## monoclinic RhTa (space group #11)
r2SCAN+rVV10 results
formation energy: -0.50 eV per atom

## tetragonal Ga₃Co₄V (space group #123)
DFT-PBEsol results
formation energy: -0.30 eV per atom

## orthorhombic NbMoS₄ (space group #59)
rVV10 results
formation energy: -1.06 eV per atom

## Tl3TeO3F3 (space group R3)
DFT (LDA) results
formation energy: -1.53 eV per atom

## Ce2MnCuSi4 (space group Amm2)
DFT-PBEsol results
formation energy: -0.59 eV per atom

## cubic UK₂Br₆ (space group #225)
TM results
remark: doubtful: it includes the strain energy of another functional's geometry
formation energy: -1.69 eV per atom

## tetragonal Sr₂AgLiTe₂F₂ (space group #115)
DFT-r2SCAN results
formation energy: -2.37 eV per atom

## monoclinic GaMo₂C (space group #12)
DFT-r2SCAN results
formation energy: -0.11 eV per atom

## TaNbNi3 (space group P4mm)
DFT-r2SCAN results
formation energy: -0.24 eV per atom

## rhombohedral SrPbF₆ (strontium hexafluoroplumbate) (space group #148)
PET-MAD-S 1.6 (machine-learned potential) results
formation energy: -2.93 eV per atom

## SnGeSe3 (space group P-31m)
DFT (LDA) results
formation energy: -0.29 eV per atom

## WNi7 (space group P-6m2)
DFT-r2SCAN results
formation energy: 0.04 eV per atom

## tetragonal TaBa₂O₄ (space group #139)
DFT-PBEsol results
formation energy: -2.89 eV per atom

## Mn2Pb (space group P-62m)
DFT-r2SCAN results
remark: doubtful: it includes the strain energy of another functional's geometry
formation energy: 0.34 eV per atom

## tetragonal ZnYSbO (space group #129)
DFT-PBEsol results
formation energy: -1.73 eV per atom

## rhombohedral Mo₂Cr₄V (space group #166)
RPA@r2SCAN results
formation energy: -0.01 eV per atom